Simulation summary

Formula	Symmetry	Case	Functional	Remark	Binding energy of interstitial oxygen to the vacancy excluding ZPE (positive for attraction) [eV]	Vacancy trap binding energy for the oxygen interstitial (attraction positive, r2SCAN ZPVE included) [eV]
TiSi₂	No. 63	O at a vacancy trap on the Si sublattice, the lowest of the inequivalent Si sites, O next to 1 Si and 2 Ti	RPBE on rescaled r2SCAN geometries	not checked against measurements	1.21	1.23
TaC	Fm-3m	O trapped at a vacancy of Ta, O next to 5 Ta, host C displaced off the lattice sites	RPBE on rescaled r2SCAN geometries	not checked against measurements	3.03	3.08